| Crystal | System | Functional | Remark | Result |
|---|---|---|---|---|
| thermal ALD of WSi2 on Si-terminated tetragonal WSi2(112) from W(CO)6, then SiH4, then H2 | doses: 10 Pa for 2 s then 100 Pa for 10 s then 100 Pa for 10 s, with 5 s purges | a mean-field microkinetic model on r²SCAN+rVV10//rev-vdW-DF2 (worse than guessing on published processes) | this model missed its lab check; growth from the precursor alone may be false; the model has no sink for the precursor's carbon, so any that stays limits growth; saturation is unsure, as dense layers rebuild the surface; no growth of WSi2, with solid C favoured; that may be false, as this functional puts deposition too far uphill | net Si deposition per ALD cycle at 100 °C 0.00 atoms/nm²; net W deposition per ALD cycle at 100 °C 0.00 atoms/nm² |
| TiSi2 thermal ALD with sequential Ti(C6H6)2 and Si3H8 pulses on Si-terminated C54-type TiSi2(111) | doses: 10 Pa for 2 s then 100 Pa for 10 s, with 5 s purges | a mean-field microkinetic model on optB88-vdW//rev-vdW-DF2 (worse than guessing on published processes) | this model missed its lab check; the model has no sink for the precursor's carbon, so any that stays limits growth; saturation is unsure, as dense layers rebuild the surface; no growth of TiSi2, with solid SiC favoured; that may be false, as this functional puts deposition too far uphill; the lack of growth may be false, as a ligand can't leave in the model | net Si deposition per ALD cycle at 100 °C 0.00 atoms/nm²; net Ti deposition per ALD cycle at 100 °C 0.00 atoms/nm² |
| TaSi2 film grown by thermal ALD from sequential TaI5 and Si3H8 exposures, in that order, on Si-terminated TaSi2(10-12) | doses: 10 Pa for 2 s then 100 Pa for 10 s, with 5 s purges | a mean-field microkinetic model on RPBE//rev-vdW-DF2 (worse than guessing on published processes) | this model missed its lab check; growth from the precursor alone may be false; saturation is unsure, as dense layers rebuild the surface; self-limited growth | net Si deposition per ALD cycle at 400 °C 6.2 atoms/nm²; net Ta deposition per ALD cycle at 400 °C 3.1 atoms/nm² |